{"formula": "triclinic TlCdInI3Br3", "sg": "P1", "xc": "hybrid DFT (HSE06)", "density [g/cm³]": 4.923, "average nearest-neighbour interatomic distance [Å]": 2.860, "a [Å]": 7.353, "b-axis length [Å]": 7.382, "cell length c [Å]": 7.559, "mean interatomic distance between bromine and its 2 nearest neighbouring atoms [Å]": 2.774}